DFT results

Within PBE, CaZrO2Se in P4/mmm (remark: doubtful) is found to have a hole effective mass (harmonic mean over directions) of 1.675 mₑ. cubic SrZrO3 in Pm-3m (+3% biaxial strain in the (111) plane, other dimensions held) was studied in PBEsol, where its hole effective mass (harmonic mean over directions) equals 1.317 mₑ, its energy relative to the unstrained structure equals 26.60 meV/atom and its mean biaxial stress (tension positive) equals 9.999 GPa. Within RPBE, FeAsS in P21/c (-4.5% biaxial strain in the (100) plane) (remark: doubtful) is found to have a hole effective mass (harmonic mean over directions) of 0.966 mₑ. PbCd6S7 (lead cadmium sulfide) in R3m was studied in LDA (remark: doubtful), where its hole effective mass (harmonic mean over directions) equals 1.201 mₑ. Within rSCAN, Sc2CH2 in I-4m2 is found to have a hole effective mass (harmonic mean over directions) of 0.556 mₑ. YIn5N6 (yttrium indium nitride) in P-3m1 was studied in LDA (remark: doubtful), where its hole effective mass (harmonic mean over directions) equals 0.441 mₑ. Bi2CrO6 (bismuth chromium oxide) in I-42m was studied in RPBE (remark: doubtful), where its hole effective mass (harmonic mean over directions) equals 4.923 mₑ. Within r2SCAN, Al2TaPO8 in P2 is found to have a hole effective mass (harmonic mean over directions) of 1.773 mₑ.